With PBE+SOC, we obtain for rhombohedral PbSe₂Zn (space group R3̄m) (remark: doubtful) a DOS within ~0.2 eV of E_F of 0.025 states/eV per atom.